| Compound | Space group | System | Functional | Remark | Result |
|---|---|---|---|---|---|
| bare (10$\bar{1}$0) face of AlN | - | reacted W(NtBu)2(NMe2)2 (split into C10H24N3W (on Al and N) and C2H6N (on Al)), at a coverage of 0.59/nm² | r²SCAN on r²SCAN+rVV10 geometries | other products may be lower | shift of the vacuum level by the adsorbate (relative to the adsorbate-free surface) -0.93 eV |
| Al$_{2}$Pt | Fm$\bar{3}$m | fluorite lattice, stretched by the same strain in all directions in the (110) plane, thickness free to change | DFT (PBEsol) | past the first instability in r2SCAN | mean in-plane true stress (at 4% biaxial strain) 4.78 GPa; mean in-plane true stress (at 4.5% biaxial strain) 4.92 GPa; mean in-plane true stress (at 5% biaxial strain) 4.89 GPa; mean in-plane true stress (at 6% biaxial strain) 4.19 GPa |
| unmodified palladium (111) | - | ordered monolayer of the phosphonic acid C4H11O3P (R-PO(OH)2 → RPO3H* + ½ H2, R = butyl) | r²SCAN+rVV10 on rev-vdW-DF2 geometries | not checked against measurements; r2SCAN+rVV10's magnetism here may be an artefact; a small difference, which magnifies errors | reaction energy per added molecule (on going from 3.81 to 4.36 per nm², negative if favourable) -0.8 eV; reaction energy per added molecule (on going from 4.36 to 5.09 per nm², negative if favourable) -1.0 eV |
| amorphous In-Ga-Zn oxide (In:Ga:Zn = 2:3:1) | - | Ga atom (bonded to 5 O at 1.85 to 2.12 Å), defect-free, quenched sample 8 | r2SCAN meta-GGA | such values missed their lab check; a learned potential made the glass | quadrupole coupling C_Q of ⁷¹Ga -14.8 MHz; field-gradient asymmetry η 0.59 |
| hexagonal La2O3 | P-3m1 | F on O's site, on the O site with 6 La neighbours at a mean 2.73 Å, net spin 1 μB at charge 0 and 0 μB at charge -1, in a metastable form at charge -1 | HSE06 hybrid DFT | from an extrapolated curve; such values missed their lab check | relaxation energy (charge -1, from the geometry of charge 0) 0.58 eV; Huang Rhys factor (charge -1, from the geometry of charge 0) 17 |
| H transfer from adsorbed N$_{2}$H$_{4}$ to adsorbed acac, giving Hacac* + NH$_{2}$NH*, on Pt(111) | - | Hacac: acetylacetone (enol), acac: acetylacetonate | r²SCAN+rVV10//rev-vdW-DF2 | the same calculation in rev-vdW-DF2 missed its lab check; a lower minimum lies just before the saddle | activation barrier from the separately adsorbed reactants 0.15 eV |
| amorphous HfO$_{2}$ film on a monolayer of WSe$_{2}$ | - | Se atom (bonded to 3 W at 2.49 to 2.52 Å; 3.0 Å from the defect's centre; 1.7 Å into the monolayer WSe2 from the interface) at an O dangling bond (backed by two Hf) with Cl in place of the O (charge 0; 0.9 Å into the amorphous HfO2 from the interface) in a stack | HSE06 ΔSCF on HSE06+D3(BJ) geometries | atoms' shifts narrowly missed their lab check; one small model of the interface | core-level Se 3d binding-energy shift (relative to the same atom without the defect) -0.18 eV |
| the aqueous cleavage of the Ge-O bond of Ge(GeH3)(OH)2-OGeH3 (a cluster model of germanium's native oxide) by HF with H3O⁺ | - | 3 further explicit waters, etchant at 1 mol/L, its parts already together, associative path | ωB97M-V/C-PCM//B3LYP-D4 | this method missed its lab check | Gibbs energy of the product complex relative to the separated reactants (25 °C) 3.2 kJ/mol |
| substitutional Cl on the Sc sublattice at the Al$_{3}$Sc(111)/N-terminated wurtzite AlN(000$\bar{1}$) coincidence interface | - | 1 solute per 1.16 nm², 4:13 surface unit cell match, twist angle 13.9°, AlN strain 3.2% and 3.2% | RPBE | the same calculation in r2SCAN missed its lab check; an idealized interface, with no sites tried inside the AlN; a lower, rearranged form isn't counted; the conductor would break within itself first; the fracture surfaces are metastable; includes a transfer of charge that parted faces wouldn't have | Rice-Wang change in the work of separation per solute atom (negative if embrittling) (solute on the AlN fracture surface) 0.03 eV |
| a free-standing (010) film of 6 cation layers cut from polar orthorhombic (Pca21) Hf0.5Zr0.5O2 | - | polar axis c, Hf and Zr in alternate planes, 2×1 cell, bare, doped with 1 Sr for Hf and 1 O vacancy per 53 Å² cell, dopants in the outermost cation layer | LDA on r²SCAN+rVV10 geometries | the same calculation in r2SCAN+rVV10 missed its lab check; includes a lasting rearrangement of the host with the dopants in the middle; includes a rearrangement of a face with the dopants in the middle | segregation energy from the film's middle (negative if favorable) -1.058 eV per Sr |
| a-In–Ga–Zn–O with cation ratio In:Ga:Zn = 2:1:2 | - | O atom (neighbours Ga at 1.85 Å (which has 4 O), Ga at 1.85 Å (4 O), In at 2.31 Å (5 O); 2.44 Å from the defect) at an O vacancy (charge 0; the missing O was bonded to 2 In and 2 Ga; nearest metals In at 1.9 Å, Ga at 2.1 Å, Ga at 2.2 Å, In at 2.4 Å and Zn at 2.9 Å) | r2SCAN meta-GGA | not checked against measurements; a learned potential made the glass; it may ionize in a larger cell; with the core hole its sign may differ | initial-state O 1s binding-energy shift (relative to its element's mean in the defect-free film) 0.43 eV; initial-state O 1s binding-energy shift (relative to the same atom without the defect) 0.56 eV |
| bare θ-TaN(0001), ending in Ta | - | surface Ta atom (bonded to 3 N, and to 2 C and Mo of the adsorbate; level with the adsorbate-free surface's top heavy atom) beside reacted Mo(CO)6 (split into C5MoO5 (on Ta) and CO (on Ta)), at a coverage of 1.12/nm² | r²SCAN ΔSCF on r²SCAN+rVV10 geometries | its lab check passed, but had no case like this; the surface is metastable, as it has a lower form; its calibration, in a metal, may not carry over; other products may be lower | core-level Ta 4f7/2 binding energy (from the Fermi level, calibrated to one measured line) 23.19 eV |
| amorphous Ga2O3 | - | O atom (bonded to 3 Ga; 3.62 Å from the defect) at an O vacancy (charge +2; the missing O was bonded to 3 Ga; nearest metals Ga at 2.3 Å, Ga at 2.3 Å, Ga at 2.5 Å, Ga at 3.1 Å and Ga at 3.1 Å) | r2SCAN meta-GGA | not checked against measurements; a learned potential made the glass; without the cell's charged background, about 0.2 eV higher per unit of positive charge; with the core hole its sign may differ | initial-state O 1s binding-energy shift (relative to its element's mean in the defect-free film) 0.45 eV; initial-state O 1s binding-energy shift (relative to the same atom without the defect) 0.41 eV |
| interstitial H in a-InGaZnO$_{4}$ cooled at a rate of 270 K ps⁻¹ | - | model 3 (168 atoms/cell), Fermi level at E$_{C}$, reservoir ½H$_{2}$ | DD-PBE0 | a learned potential made the glass; the activation energy is too high, to judge by measurements | lowest formation energy plus long-range migration barrier (charge +1) 0.66 eV |
| bare CoSi2(111), ending in a Si-Co-Si trilayer | - | ordered monolayer of the carboxylic acid C9H18O2 (R-COOH → RCOO* + ½ H2, R = octyl) | r²SCAN+rVV10 on rev-vdW-DF2 geometries | not checked against measurements; a small difference, which magnifies errors | reaction energy per added molecule (on going from 3.28 to 4.10 per nm², negative if favourable) -3.5 eV |
| Cl adatom on Ru(0001) already carrying 9.8 O atoms/nm² | - | slab cell with a surface area of 1.02 nm² | r²SCAN+rVV10//rev-vdW-DF2 | the same calculation in rev-vdW-DF2 missed its lab check on clean surfaces | adsorption energy (negative if bound) -3.44 eV; change in adsorption energy from the clean surface (positive if weaker) 0.76 eV |
| gas-phase protolysis SiH(N(CH3)2)3 + N2H4 → SiH(N(CH3)2)2(NHNH2) + HN(CH3)2 | - | - | transition-state theory with Eckart tunneling on ωB97M-V//ωB97X-D3(BJ) | this method missed its lab check on rates | log10 of the rate constant in cm³ molecule⁻¹ s⁻¹ (100 °C, high-pressure limit) -30.2; log10 of the rate constant in cm³ molecule⁻¹ s⁻¹ (200 °C, high-pressure limit) -27.2; log10 of the rate constant in cm³ molecule⁻¹ s⁻¹ (300 °C, high-pressure limit) -25.1; log10 of the rate constant in cm³ molecule⁻¹ s⁻¹ (400 °C, high-pressure limit) -23.6 |
| the aqueous cleavage of the Si-H bond of Si(OH)3-H by F⁻ with NH4⁺ | - | 3 further explicit waters, etchant at 1 mol/L, its parts already together, associative path | LC-ωPBE-D3(BJ)/SMD//B3LYP-D4 | this method missed its lab check | Gibbs energy barrier at 25 °C (largest rise from the reactants or any minimum reached first) 82.7 kJ/mol; log10 of the Eyring rate per bond in s⁻¹ (25 °C, 1 mol/L of preassociated etchant) -1.7 |
| P-for-Sc substitution at the Al$_{3}$Sc(111)‖3C-SiC(111) (Si-terminated) coincidence interface | - | 1 solute per 1.16 nm², 4:13 surface unit cell match, twist angle 13.9°, SiC strain 4.1% and 4.1% | RPBE | the same calculation in r2SCAN missed its lab check; an idealized interface, with no sites tried inside the SiC; the conductor would break within itself first | Rice-Wang change in the work of separation per solute atom (negative if embrittling) (solute on the Al3Sc fracture surface) 0.84 eV |
| MoN | Pnma | interstitial He ($\mathrm{He_{i}}$) diffusion, slowest direction, parallel to [001] | PBEsol + harmonic transition-state theory on rescaled r²SCAN geometries and vibrations | not checked against measurements; most of the impurity would be trapped at vacancies, so a measured diffusivity would be lower | log10 of the diffusivity in m²/s (100 °C) -27.7; log10 of the diffusivity in m²/s (400 °C) -18.0; log10 of the diffusivity in m²/s (800 °C) -13.6; activation energy of diffusion (Arrhenius slope at 400 °C) 1.61 eV; log10 of the diffusion prefactor D0 in m²/s (400 °C) -6.0 |
| layered hexagonal (held flat) AlN with Li on 12.5% of the cation sites and P on 12.5% of the cation sites | - | stress-free, one quasi-random Al36Li6P6N48 cell | r²SCAN+rVV10 | - | volume per cation site 19.19 Å³; c/a ratio 1.250 |
| reaction of Co(acac)2 with SiCl$_{4}$ in the gas phase to give Co(acac)Cl and SiCl$_{3}$OC(CH$_{3}$)(CHC(CH$_{3}$)(O)) | - | acac: acetylacetonate | transition-state theory with Eckart tunneling on r²SCAN-D4//ωB97X-D3(BJ) | not checked against measurements | log10 of the rate constant in cm³ molecule⁻¹ s⁻¹ (100 °C, high-pressure limit) -20.0; log10 of the rate constant in cm³ molecule⁻¹ s⁻¹ (200 °C, high-pressure limit) -19.0; log10 of the rate constant in cm³ molecule⁻¹ s⁻¹ (300 °C, high-pressure limit) -18.3; log10 of the rate constant in cm³ molecule⁻¹ s⁻¹ (400 °C, high-pressure limit) -17.8 |
| Ge(001)-(2×1), bare except at the reaction site | - | reaction SnH2* → SnH* + H* (decomposition of an adsorbed fragment; the group's H moves to a surface Ge atom that is two bonds from its site) bridging the two atoms of one dimer (Ge and Ge), in-plane supercell area 2.56 nm² | rev-vdW-DF2//r²SCAN+rVV10 | not checked against measurements | reaction energy -1.04 eV |
| 3C-SiC | F-43m | Cu on Si's site, 3C polytype, charge 0, spin 3/2, about Td symmetry, nucleus: Si with 4 C at 1.86 to 1.89 Å, 3.09 Å from the atom with the most spin, mean of 12 alike | DD-PBE0 on HSE06 geometries | the isotropic part lacks core polarization | isotropic ²⁹Si hyperfine coupling a 3.92 MHz; axial ²⁹Si hyperfine coupling b (A∥ = a + 2b) -0.49 MHz |
| a-GeO$_{2}$ | - | one Ar atom, at one cell's bottleneck, in a ring of 7 Ge and 7 O atoms, centred 2.36 Å from the nearest atom of the undisturbed glass, closest contact Ar to O 2.77 Å | transition-state theory on r²SCAN+rVV10 | not checked against measurements; a learned potential made the glass; uncertain by an order of magnitude or more; a real film may be far more permeable | log10 of the permeability in mol/(m s Pa) (that cell's, dilute gas, 25 °C) -23.7; log10 of the permeability in mol/(m s Pa) (that cell's, dilute gas, 200 °C) -20.1; log10 of the permeability in mol/(m s Pa) (that cell's, dilute gas, 400 °C) -18.3 |
| (2×1) Si(001) with H termination everywhere else | - | band of the symmetric Si-H stretch of SiH2 bonded to Cl and Si (one mode per cell) at the reacting site after the step SiH2Cl2(g) → SiH2Cl* + Cl* (at the two atoms of one dimer (bare Si and bare Si)), 2.4 nm² per periodic cell | r²SCAN+rVV10 | not checked against measurements; the product may have lower forms | infrared intensity (per cell, field normal to the surface) 4.5 km/mol |
| hydroxylated α-cristobalite SiO$_{2}$(101) (single silanols, 4.9 OH/nm²) | - | band of the O-H stretch of weakly hydrogen-bonded OH bonded to Si (2 modes per cell) at the reacting site after the step O-H* + HfCl4 → O-HfCl3* + HCl, 1.6 nm² per periodic cell | r²SCAN+rVV10 | the product may have lower forms | mean length of the stretching bonds 0.963 Å; Cartesian force constant between the bond's two atoms (along the bond) 49.1 eV/Å²; hydrogen-bond length from H to Cl or O 2.54 Å |
| heavily doped AlSb (F-43m) with 1.56% substitution of Al by C ([C] = 2.7×10²⁰ cm⁻³) | - | ordered doping with neutral centers, lattice parameters constrained to undoped r2SCAN+rVV10 values, excluding spin-orbit coupling | LAK on r²SCAN geometries | not checked against measurements | theoretical change in the band gap on doping (between the host-like band edges) -0.011 eV |
| amorphous In2O3 (in cells of 150 atoms) | - | - | r2SCAN meta-GGA | a learned potential made the glass; sensitive to soft modes | ionic part of the static dielectric constant 12.4 |
| Al(C$_{2}$H$_{5}$)$_{3}$* → Al(C$_{2}$H$_{5}$)$_{2}$* + C$_{2}$H$_{5}$* on CH$_{2}$CHCH$_{2}$-precovered (2.9 nm⁻²) Al/Ir-terminated IrAl(110) | - | slab cell with a surface area of 1.02 nm² | rev-vdW-DF2 | this method missed its lab check on clean surfaces' barriers; an adsorbed state may be short-lived; it may split as it lands; the barrier may be too high, as the path starts above the reactants' lowest state; the layer rearranges into a higher form than its reference, and a lower one may exist; no saddle was found on the path | energy of the proposed path's top above the adsorbed reactant 1.02 eV |
| normal spinel Al$_{2}$MgO$_{4}$ | - | Cl in an interstitial position ($\mathrm{Cl_{i}}$) | G0W0@r²SCAN + r²SCAN relaxation energies | a lower state may be missing; not converged with the cell's size; the host's gap may be too narrow; the guest may have taken a host atom's site; not checked against measurements | transition level above valence band (+1/0) 4.34 eV |
| the reaction SiHCl3* → SiCl3* + H* on Si-terminated IrSi(011) (axes b < a < c) precovered with 19.1 Ir per nm² | - | 1.57 nm² cell | r²SCAN+rVV10//rev-vdW-DF2 | the same calculation in rev-vdW-DF2 missed its lab check on clean surfaces' barriers; further bonds break past the saddle | energy of the transition state relative to the gas-phase reactant -0.58 eV |